Computed values

Calculations on electron carriers in O5Pr2S2Ti2 in No. 139 with HSE06 yield a thermoelectric power (TEP) at 900 K with doping of 1e+18 per cubic centimetre of -667 μV/K, a thermoelectric power (TEP) at 900 K with doping of 1e+19 per cubic centimetre of -469 μV/K, a thermoelectric power (TEP) at 900 K with doping of 1e+20 per cubic centimetre of -271 μV/K and a thermoelectric power (TEP) at 900 K with doping of 1e+21 per cubic centimetre of -91 μV/K.
Calculations on mobile holes (h⁺) in F6SbTl in No. 166 with HSE06+SOC yield a largest ratio of power factor to scattering time at 300 K of 24 ×10¹⁰ W/(m K² s), a largest ratio of power factor to scattering time at 600 K of 33 ×10¹⁰ W/(m K² s) and a largest ratio of power factor to scattering time at 900 K of 35 ×10¹⁰ W/(m K² s).
Calculations on mobile holes (h⁺) in Ba2S4Ti in No. 62 with r²SCAN+SOC yield a thermoelectric power (TEP) at 900 K with doping of 1e+18 per cubic centimetre of 753 μV/K, a thermoelectric power (TEP) at 900 K with doping of 1e+19 per cubic centimetre of 554 μV/K, a thermoelectric power (TEP) at 900 K with doping of 1e+20 per cubic centimetre of 358 μV/K and a thermoelectric power (TEP) at 900 K with doping of 1e+21 per cubic centimetre of 167 μV/K.
With r²SCAN+rVV10, we obtain for AgBaP in No. 194 a mean onsite force constant of the barium atoms of 69 N/m, a mean onsite force constant of the silver atoms of 66 N/m and a mean onsite force constant of the phosphorus atoms of 89 N/m.
Calculations on Ag3P2S8Y in No. 15 with r²SCAN yield a maximum phonon frequency of 586 cm^-1, a zone-center wavenumber νLO of the highest longitudinal mode of 585 cm^-1, a phonon band center of 222 cm^-1, a Debye temperature from the mean phonon frequency of 425 K, a widest phononic band gap of 105 cm^-1 and a vibrational energy at 0 K of 41.2 meV per atom.
Calculations on mobile holes (h⁺) in orthorhombic CaO3Ti in No. 62 with r²SCAN+SOC yield a thermoelectric power (TEP) at 300 K with doping of 1e+18 per cubic centimetre of 777 μV/K, a thermoelectric power (TEP) at 300 K with doping of 1e+19 per cubic centimetre of 579 μV/K, a thermoelectric power (TEP) at 300 K with doping of 1e+20 per cubic centimetre of 383 μV/K and a thermoelectric power (TEP) at 300 K with doping of 1e+21 per cubic centimetre of 201 μV/K.
Calculations on CaTiSiO5 in C2/c with r²SCAN yield a phonon free energy Fph(50 K) of 80 meV per atom, a phonon free energy Fph(100 K) of 79 meV per atom, a phonon free energy Fph(200 K) of 72 meV per atom, a phonon free energy Fph(298 K) of 59 meV per atom, a phonon free energy Fph(600 K) of -16 meV per atom and a phonon free energy Fph(1000 K) of -168 meV per atom.
Calculations on mobile holes (h⁺) in CTlZr2 MAX phase with HSE06+SOC yield a thermoelectric power (TEP) at 900 K with doping of 1e+18 per cubic centimetre of 13 μV/K, a thermoelectric power (TEP) at 900 K with doping of 1e+19 per cubic centimetre of 13 μV/K, a thermoelectric power (TEP) at 900 K with doping of 1e+20 per cubic centimetre of 13 μV/K and a thermoelectric power (TEP) at 900 K with doping of 1e+21 per cubic centimetre of 11 μV/K.
With r²SCAN, we obtain for Ba3O9TiWZn in No. 186 a highest linear electro-optical (Pockels) coefficient of 1.94 pm/V, a largest EO figure of merit n³r of 18.1 pm/V and a max. EO figure of merit n³r/εr (εr parallel to the field) of 0.63 pm/V.
Calculations on Ca2O4V in No. 122 with r²SCAN+U and HSE06 yield an electronic dielectric constant of 3.17, an ε_ion of 5.94, a refractive index n of 1.78, a birefringence magnitude of 0.081, a normal-incidence reflectance below the band gap of 0.079 and an electronic part of the polarisability (αel) of 10.4 Å³ per formula unit.
Calculations on Ag2FeSnS4 in I-42m (at 300 K) with r²SCAN yield a κL along a of 1.6 W m-1 K-1, a lattice thermal conductivity κl in the b direction of 1.6 W m-1 K-1 and a lattice thermal conductivity along the c axis of 0.96 W m-1 K-1.
Calculations on CaCr2O7 in No. 4 with r²SCAN yield a largest longitudinal component of the piezoelectric stress tensor in any direction of 0.11 C/m², a max. coupling kt² of 0.6 %, a maximum thickness-shear electromechanical coupling coefficient k² of 0.9 %, a maximum effective transverse piezoelectric coefficient e31,f of 0.18 C/m² and a maximum thin-film energy harvesting figure of merit of 0.68 GPa.
With r²SCAN, we obtain for BaZn2Si2O7 in Cmcm a phonon free energy Fph(50 K) of 78 meV per atom, a phonon free energy Fph(100 K) of 76 meV per atom, a phonon free energy Fph(200 K) of 65 meV per atom, a phonon free energy Fph(298 K) of 48 meV per atom, a phonon free energy Fph(600 K) of -39 meV per atom and a phonon free energy Fph(1000 K) of -207 meV per atom.
With r²SCAN, we obtain for FNZn2 in No. 122 (remark: signs depend on the cell's orientation) an electro-optic tensor element r41 of 4.34 pm/V and an electro-optic tensor element r63 of 4.20 pm/V.
With r²SCAN, we obtain for InGa7N8 in Cm a 1D u_rms(In) at 298 K of 0.063 Å, a 1D u_rms(Ga) at 298 K of 0.059 Å and a 1D u_rms(N) at 298 K of 0.064 Å.
With HSE06+SOC, we obtain for mobile holes (h⁺) in As2Sn2Te5 in No. 164 a thermoelectric power (TEP) at 900 K with doping of 1e+18 per cubic centimetre of 31 μV/K, a thermoelectric power (TEP) at 900 K with doping of 1e+19 per cubic centimetre of 57 μV/K, a thermoelectric power (TEP) at 900 K with doping of 1e+20 per cubic centimetre of 166 μV/K and a thermoelectric power (TEP) at 900 K with doping of 1e+21 per cubic centimetre of 88 μV/K.
With HSE06+SOC, we obtain for InAlTe2 in I4/mcm an a-axis electrical conductivity per relaxation time σ/τ of the undoped material at 300 K of 0.056 ×10¹⁸ per Ω m s, an a-axis electrical conductivity per relaxation time σ/τ of the undoped material at 600 K of 0.82 ×10¹⁸ per Ω m s, an a-axis electrical conductivity per relaxation time σ/τ of the undoped material at 900 K of 2.5 ×10¹⁸ per Ω m s, an intrinsic electrical conductivity in the c direction divided by the relaxation time at 300 K of 0.023 ×10¹⁸ per Ω m s, an intrinsic electrical conductivity in the c direction divided by the relaxation time at 600 K of 0.41 ×10¹⁸ per Ω m s and an intrinsic electrical conductivity in the c direction divided by the relaxation time at 900 K of 1.5 ×10¹⁸ per Ω m s.
Calculations on mobile holes (h⁺) in chalcopyrite InLiSe2 in No. 122 with HSE06+SOC yield a thermoelectric power (TEP) at 900 K with doping of 1e+18 per cubic centimetre of 700 μV/K, a thermoelectric power (TEP) at 900 K with doping of 1e+19 per cubic centimetre of 502 μV/K, a thermoelectric power (TEP) at 900 K with doping of 1e+20 per cubic centimetre of 308 μV/K and a thermoelectric power (TEP) at 900 K with doping of 1e+21 per cubic centimetre of 138 μV/K.
Calculations on wurtzite BeS with r²SCAN yield an elastic stiffness C11 of 197 GPa, an elastic stiffness C12 of 55.7 GPa, an elastic stiffness C13 of 36.4 GPa, an elastic stiffness C33 of 226 GPa and an elastic stiffness C44 of 58.1 GPa.
With r²SCAN, we obtain for O5Si2Sr in No. 64 a coefficient of thermal expansion (CTE) in the a direction at 300 K of 7.2 10⁻⁶/K, an αb (300 K) of 4.9 10⁻⁶/K and a lattice thermal expansion coefficient (1/c)(dc/dT) at 300 K of 16.8 10⁻⁶/K.
Calculations on Be2CuGaSe4 in No. 121 with r²SCAN yield a frequency of the most intense Raman mode of 213 cm^-1, an area percentage of the strongest Raman peak of 33, a Raman efficiency dS/dΩ of the most intense line of 1500 ×10⁻⁹ per cm per sr, a combined scattering efficiency of all Raman-active modes of 4600 ×10⁻⁹ per cm per sr and an average high-frequency dielectric constant ε∞ of 6.97.
Calculations on S4Ti3 in No. 176 with r²SCAN yield an unscreened plasma frequency of 1.8 eV, a root-mean-square Fermi velocity of 0.30 ×10⁶ m/s, a total DOS at the Fermi level (both spins) of 0.27 per eV per atom, a λ of 0.22, a λtr of 0.24 and a median phonon energy weighted by α_tr²F(ω)/ω of 24 meV.
With HSE06, we obtain for Cs2Co3S4 in Ibam an electronic dielectric constant of 4.85, a refractive index n of 2.20, a birefringence magnitude of 0.283, a normal-incidence reflectance below the band gap of 0.141 and an electronic part of the polarisability (αel) of 29.7 Å³ per formula unit.
Calculations on Hf2Se3S in P-3m1 (at 600 K) with r²SCAN+rVV10 yield a third-order force as a percentage of the second-order force for classical thermal displacements of 24, a percentage of the inverse lifetime of heat-carrying phonons due to four-phonon collisions of 15 and a percent of lattice heat conduction due to interband phonon tunneling of 6.